First-principles data

compound & symmetry & case & theory & calculated energy gap [eV] \\
\hline
ScPtCuIn & F4̄3m & - & r2SCAN meta-GGA & 0.00 \\
LaLu3O4F4 & Imm2 & - & HSE06 hybrid DFT & 4.09 \\
ordered AlP₀.₂As₀.₈ & I4̄m2 & - & GW (G0W0 from HSE06) & 1.95 \\
SrMoF₆ & P312 & +1.6% biaxial strain in the (11-20) plane, other dimensions held & N12-SX & 2.28 \\